Simulation summary

crystal & symmetry & system & theory & remark & result \\
\hline
unimolecular gas-phase decomposition of ScCl3(CO) to ScCl3 + CO & - & - & B2GP-PLYP-D3(BJ)//ωB97X-D3(BJ) & not checked against measurements & dissociation energy at 0 K 0.73 eV \\
the gas-phase reaction InH2(OiPr) → InH3 + Me2CO & - & - & transition-state theory on ωB97M(2)//PBE0-D3(BJ) & not checked against measurements & log10 k∞ (s⁻¹) at 200 °C 1.5; log10 k∞ (s⁻¹) at 300 °C 3.5; log10 k∞ (s⁻¹) at 400 °C 4.9 \\
monoclinic HfO2 & P2_1/c, no. 14 & P on the O site (P_O), O site type: 3 × Hf at mean 2.08 Å, spin polarization 0 μB at q = +3 and 1 μB at q = +2, metastable minimum used for q = +3 & HSE06 & it has rearranged away from the named sites; one charge is never the lowest (negative U) & E(3+/2+) - E_VBM 3.08 eV; E_CBM - E(3+/2+) 2.64 eV \\
Re adatom on free-standing graphene with a 21.8° tilt grain boundary of pentagon-heptagon pairs & - & - & HSE06+rVV10 on r2SCAN+rVV10 geometries & the same calculation in r2SCAN+rVV10 missed its lab check & ΔE_min (ref. adatom on pristine sheet) -0.52 eV; energy at the through-sheet saddle point with respect to an adatom on the defect-free sheet 2.99 eV \\